Formula	Symmetry	Case	Method	Magnetic moment [μB per atom]
WMn₂Pt	P4/mmm	-	r2SCAN	0.98
CoNiCu₂	I-4m2	-	LAK	0.61
Li₃RhO₄	Cmmm	(010)-plane biaxial strain: +1%	PBEsol	0.00
BaCu3O4	Cmmm	+3% biaxial strain in the (010) plane	r2SCAN	0.12